| Compound | Symmetry | Case | Functional | Remark | Result | observed |
|---|---|---|---|---|---|---|
| Ge3Te4 | R-3m | - | r2SCAN+D4, for its lowest face | - | E_surf 0.15 J/m²; electron work function 4.89 eV | - |
| Ga5Ti4Zn | P4/m | - | anisotropic Eliashberg theory in r2SCAN | - | anisotropic Eliashberg Tc (r2SCAN) 0.0 K | - |
| Bi2NiO6 | P42/mnm | - | HSE06 | - | largest atom-resolved magnetic moment 1.72 Bohr magnetons; magnetization 0.00 T; energy change from FM to the most stable non-FM ordering -8 meV per magnetic atom | - |
| Te8V5 | C2/m | - | r2SCAN+DMFT at 600 K with a fixed double counting, paramagnetic | - | Eg (DMFT, paramagnetic) 0.0 eV; highest DMFT-calculated instantaneous local moment along the quantization axis 2.70 Bohr magnetons; maximum single-axis long-lived local moment of the paramagnetic phase from DMFT 2.36 Bohr magnetons | - |
| rock-salt CaS | Fm-3m | - | r2SCAN | - | ΔEf -2.46 eV per atom | formation enthalpy -482 kJ/mol (cubic) |
| La5SSb4 | R-3m | - | the RPA on formation and cohesion (on r2SCAN's orbitals) | - | formation energy in the random phase approximation -1.55 eV per atom | - |
| ilmenite-type MnNiO3 | - | - | r2SCAN+U | - | largest atom-resolved magnetic moment 2.57 Bohr magnetons; magnetization 0.25 T; energy change from FM to the most stable non-FM ordering -62.1 meV per magnetic atom | ordered moment 2.2 μB (for Mn, neutron diffraction), saturation magnetisation 0.126 T (ilmenite, 298 K) |
| Pt2HfSi | Cmcm | compare: mixture | BEEF-vdW against the same mixture relaxed again | - | formation energy from competing phases (BEEF-vdW) 28 meV per atom | - |
| BRbS2 | R-3c | - | HSE06 | - | calculated bandgap energy 3.86 eV | - |
| Suzuki-type Br8Li6Mg | - | - | HSE06 | - | calculated minimum direct band gap 5.98 eV | - |
| AlCdSbTe | R3m | - | HSE06 | - | calculated minimum direct band gap 1.70 eV; calculated E_gap with SO coupling 1.45 eV | - |
| tusionite (B2MnO6Sn) | - | - | derived from the RPA on the spins' coupling (on r2SCAN+U's orbitals) | too small to rank the orders | EFM − E_AFM for the lowest antiparallel configuration (RPA) 0.0 meV per magnetic atom | - |